{"compound": "Y3LiGeS7", "space_group": "P63", "method": "r2SCAN meta-GGA", "formation energy from the elements [eV atom⁻¹]": -1.82}
{"compound": "gold tin phosphide AuSn3P2", "space_group": "I4/mmm", "method": "r2SCAN meta-GGA", "formation energy from the elements [eV atom⁻¹]": -0.02}
{"compound": "Cs2Ac2PaSe6", "space_group": "C2/m", "method": "r2SCAN+rVV10", "formation energy from the elements [eV atom⁻¹]": -1.96}
{"compound": "CdNiF4", "space_group": "Cmmm", "method": "r2SCAN+U", "formation energy from the elements [eV atom⁻¹]": -2.36}
{"compound": "thorium osmium germanide ThOs2Ge2", "space_group": "I4/mmm", "method": "r2SCAN meta-GGA", "formation energy from the elements [eV atom⁻¹]": -0.49}
{"compound": "potassium mercury phosphide K4HgP2", "space_group": "R-3m", "method": "r2SCAN+rVV10", "formation energy from the elements [eV atom⁻¹]": -0.48}
{"compound": "C14H16Cu2I2N2S", "space_group": "P-1", "method": "r2SCAN+rVV10", "formation energy from the elements [eV atom⁻¹]": -0.08}
{"compound": "barium strontium rhenium oxide Ba2SrReO6", "space_group": "R-3", "method": "r2SCAN meta-GGA", "formation energy from the elements [eV atom⁻¹]": -2.70}
{"compound": "lithium cadmium tungsten fluoride LiCdWF8", "space_group": "I-4", "method": "r2SCAN+U", "formation energy from the elements [eV atom⁻¹]": -2.79}
{"compound": "PdAg2Au3", "space_group": "P21/m", "method": "r2SCAN meta-GGA", "formation energy from the elements [eV atom⁻¹]": -0.11}
{"compound": "Sr3Ca2P3O12F", "space_group": "P1", "method": "r2SCAN meta-GGA", "formation energy from the elements [eV atom⁻¹]": -3.26}
{"compound": "TiRhPtCu", "space_group": "Pmmm", "method": "r2SCAN meta-GGA", "formation energy from the elements [eV atom⁻¹]": -0.72}
{"compound": "intermetallic ZnGaAl3", "space_group": "P21/m", "method": "r2SCAN meta-GGA", "formation energy from the elements [eV atom⁻¹]": 0.09}
{"compound": "potassium gallium uranium chloride KGaUCl6", "space_group": "P-31c", "method": "r2SCAN+U", "formation energy from the elements [eV atom⁻¹]": -1.84}
{"compound": "nickel iron sulfide Ni3FeS4", "space_group": "P-43m", "method": "r2SCAN meta-GGA", "formation energy from the elements [eV atom⁻¹]": -0.46}
{"compound": "intermetallic HfTiNi4", "space_group": "F-43m", "method": "r2SCAN meta-GGA", "formation energy from the elements [eV atom⁻¹]": -0.40}
{"compound": "Ca3Zn4P2", "space_group": "P-62m", "method": "r2SCAN meta-GGA", "formation energy from the elements [eV atom⁻¹]": -0.73}
{"compound": "Hf3O3N2", "space_group": "Cmc21", "method": "r2SCAN meta-GGA", "formation energy from the elements [eV atom⁻¹]": -2.90}
{"compound": "calcium yttrium manganese oxide Ca3YMn4O12", "space_group": "Pm", "method": "r2SCAN+U", "formation energy from the elements [eV atom⁻¹]": -2.68}
{"compound": "intermetallic Ca2La2RhPt2", "space_group": "C2/m", "method": "r2SCAN meta-GGA", "formation energy from the elements [eV atom⁻¹]": -0.86}
{"compound": "MoCoNi4", "space_group": "C2/m", "method": "r2SCAN meta-GGA", "formation energy from the elements [eV atom⁻¹]": 0.02}
{"compound": "niobium sulfide NbS3", "space_group": "Cmcm", "method": "r2SCAN+rVV10", "formation energy from the elements [eV atom⁻¹]": -0.92}
{"compound": "C5H12ClNO", "space_group": "P21/c", "method": "r2SCAN+rVV10", "formation energy from the elements [eV atom⁻¹]": -0.37}
{"compound": "Hg2Cu2SF6", "space_group": "Fd-3m", "method": "r2SCAN meta-GGA", "formation energy from the elements [eV atom⁻¹]": -1.50}